Computed values

optB88-vdW gives GeHgSeTe in P-6m2, #187 an enthalpy of formation of 0.0 eV atom⁻¹.

GGA-PBEsol gives ZrNb2N in P4/nmm (remark: without LO-TO splitting) an ω_max(Γ) of 558 cm-1.

r²SCAN gives WCoAl5 in P4/mmm, #123 a volume of 15 A^3/atom.

PET-OMat-S (machine-learned potential) predicts that Rb4Li2BiSb in Amm2, #38 (under uniaxial strain of +3% in the [001] direction) has a volume of 42 A^3/atom.

r²SCAN gives ZnAl4Sb4S in R3m, #160 an electron band mass of 0.19 m0.

EAM (force field) predicts that W2Ta in Cmcm has a volume of 16 A^3/atom.

r²SCAN gives ordered Ga0.4Al0.6N in I4/mmm, #139 (+1.2% shear, axes [110] and [001]) a lowest optical-branch frequency at the BZ center (negative for an imaginary mode) of 147.0 cm-1, a κ_l,avg (300 K) of 24.59 W m⁻¹ K⁻¹, a lattice thermal conductivity perpendicular to the c axis at 300 K of 26.99 W m⁻¹ K⁻¹ and an orientation-averaged phonon thermal conductivity at 300 K for isotopically pure material of 24.75 W m⁻¹ K⁻¹.

PET-OMAD-S+D3(BJ) (machine-learned potential) gives Cu3VSe3Te in R3m, #160 a c44 of 26.24 GPa, a Voigt-Reuss-Hill Poisson ratio ν_VRH of 0.284, a polycrystalline longitudinal elastic wave velocity v_l of 3.498 km/s, a polycrystalline transverse sound velocity of 1.923 km/s and a Θ_D (elastic) of 233.8 K.

DD-RSH-CAM gives Li6NBr3 in P-3m1, #164 a calculated bandgap energy of 4.0 eV.

GGA-PBEsol gives CrAu3 in Pm-3m, #221 (remark: without LO-TO splitting) an ω_max(Γ) of 185 cm-1.

PBEsol+DMFT predicts that δ1-molybdenum mononitride has a largest paramagnetic-state d-shell local moment at long times of 0.112 μB, a largest instantaneous d-shell moment m_inst of 1.698 μB and a mass enhancement m*/m of 1.113.

r²SCAN predicts that Ca2Co2BSi in C2/m has a length of lattice vector a of 7.162 Å, a cell parameter along the b axis of 9.054 Å, a length of lattice vector c of 3.908 Å, a calculated density of 3.706 g/cm3, an avg. NN distance r_NN of 2.166 Å and an average distance between B and its 2 nearest neighbours of 1.811 Å.